Simulation summary

## A15 V₃Ga
AM05 results
remark: doubtful: it includes the strain energy of another functional's geometry
E_f: -0.22 eV per atom

## Pt₂Ag₅Au₅ (space group Pmma), 2 + 2 superlattice
PET-MAD-S 1.6 (machine-learned potential) results
E_f: -0.01 eV per atom